Computed values

Compound  Symmetry  Case  Method  Remark  Result
free-standing HfO<sub>2</sub> slab (parent phase: tetragonal P42/nmc, orientation: (101), cation layers: 6)  -  indexed on a 3.6 × 3.6 × 5.2 Å cell, bare, doped with 1 Nb for Hf and 1 N for O per 45 Å² cell, dopants in the middle layers  r²SCAN+rVV10  not checked against measurements; the doped film is only metastable  mean change on doping in the bond vectors of cation layer 1 (counted from the surface, mean of both faces) 0.04 Å; mean change on doping in the bond vectors of cation layer 2 (counted from the surface, mean of both faces) 0.07 Å; mean change on doping in the bond vectors of cation layer 3 (counted from the surface, mean of both faces) 0.12 Å
WH<sub>3</sub>Cl<sub>3</sub> + SiH<sub>4</sub> → WH<sub>4</sub>Cl<sub>2</sub> + SiH<sub>3</sub>Cl TS (ligand exchange, gas phase)  -  singlet pathway  ωB97X-D3(BJ)  -  magnitude of the imaginary frequency 261 cm-1; W-Si distance (additional bond between the two reactants) 3.06 Å; W-Si Mayer bond order (additional bond between the two reactants) 0.22; total Hirshfeld charge on the first reactant's atoms -0.05 e
clean AlN(10-10)  -  O atom (in C12H10Co2O6; bonded to C, and to Al of the surface; O-C 1.19 Å, O-surface Al 2.02 Å) of reacted dicobalt hexacarbonyl tert-butylacetylene (rearranged), adsorbate coverage of 0.59 per nm²  HSE06 ΔSCF on r²SCAN+rVV10 geometries  not checked against measurements; other products may be lower; less sure, as electrons probably drifted into a level that the hole pulls down  core-level O 1s binding-energy shift (relative to O bonded to C in gaseous CCTBA) -0.74 eV
SiF<sub>4</sub>/monolayer WS<sub>2</sub>, freestanding  -  molecular adsorption, coverage 0.72 nm⁻²  rev-vdW-DF2//r²SCAN+rVV10  not checked against measurements  adsorption energy (negative if bound) -0.20 eV
gaseous RuS3  -  name: ruthenium trisulfide  binary-encounter-Bethe (BEB) theory on Hartree-Fock orbitals with an ωB97M-V threshold  not checked against measurements  total electron-impact ionization cross section at 10 eV 0.0688 Å²
pristine Si(100) in the p(2×2) asymmetric-dimer structure  -  one impact of a neutral 25 eV Ne atom, normal incidence, impact parameters 1.79 Å to top-layer Si and 0.84 Å to Si at depth 1.4 Å, slab at 0 K, depth measured from the topmost host atom, positive inward  r²SCAN molecular dynamics  one trajectory, not a mean  depth of the projectile (at 0.8 fs) -2.77 Å; depth of the projectile (at 5.1 fs) -2.12 Å; depth of the projectile (at 9.3 fs) -1.47 Å; depth of the projectile (at 13.6 fs) -0.82 Å; depth of the projectile (at 18.1 fs) -0.18 Å; depth of the projectile (at 22.9 fs) 0.45 Å
SiF* → F* + Si* on Ir(100)  -  -  r²SCAN+rVV10//rev-vdW-DF2  not checked against measurements  reaction energy (each species adsorbed separately) 1.71 eV
ordered Hf<sub>0.5</sub>Zr<sub>0.5</sub>O<sub>2</sub>  Pc  Ta on the Hf site adjacent to Y on the Hf site, polar orthorhombic phase, Hf and Zr in alternate (001) planes, charge +1, spin 1/2, about C1 symmetry, nucleus: O with 2 Hf at 2.06 to 2.11 Å and 1 Zr at 2.18 Å, 2.71 Å from the atom with the most spin  HSE06  a lower, rearranged state exists  net p spin on the atom (in its PAW sphere) 0.037 electrons
the aqueous cleavage of the Si-Si bond of SiH2(OH)-Si(SiH3)2GeH3 (a cluster model of SiGe) by HF2⁻  -  3 further explicit waters, etchant at 1 mol/L, associative path  ωB97M-V/SMD//B3LYP-D4  this method missed its lab check; no saddle was found, so a constrained structure stands in for it  electronic energy of the first transition state relative to the separated reactants (Si-F forms) -12.3 kJ/mol; electronic energy of the second transition state relative to the separated reactants (Si-Si breaks) -34.5 kJ/mol
In-Ga-Zn oxide (amorphous, 1:2:1 metal atomic ratio)  -  O atom (bonded to 2 Ga and 2 Zn; 3.58 Å from the defect) at an O vacancy holding one H (charge -1; as H on metal; the missing O was bonded to 2 Ga and 1 Zn; nearest metals Ga at 1.4 Å, Ga at 2.1 Å, Zn at 2.6 Å, Ga at 2.9 Å and Ga at 3.1 Å)  HSE06 on r²SCAN geometries  such values missed their lab check; a learned potential made the glass; it may ionize in a larger cell; metals trap two of the electrons, and in HSE06 such forms are almost never as stable as charge +1  quadrupole coupling C_Q of ¹⁷O -3.24 MHz
non-crystalline In-Zn oxide of metal composition In:Zn = 5:1  -  Zn atom (neighbours O at 1.87, 1.92, 1.96 and 2.21 Å; nearest metal Zn at 2.60 Å; 2.49 Å from the defect) at an O vacancy (charge +2; the missing O was bonded to 1 In and 2 Zn; nearest metals In at 2.2 Å, Zn at 2.3 Å, Zn at 2.5 Å, In at 3.2 Å and In at 3.7 Å)  LAK on r²SCAN geometries  such values missed their lab check; a learned potential made the glass  quadrupole coupling C_Q of ⁶⁷Zn 35.2 MHz; field-gradient asymmetry η 0.80
copper dialuminide  I4/mcm  magnesium atoms randomly occupying aluminum lattice sites, concentration 18% on the aluminum sublattice, 11.9 per 100 sites overall  r²SCAN on PBEsol geometries  -  rough share of the projected density of states at the Fermi level (on Cu) 56 %; rough share of the projected density of states at the Fermi level (on Al) 39 %; rough share of the projected density of states at the Fermi level (on Mg) 5 %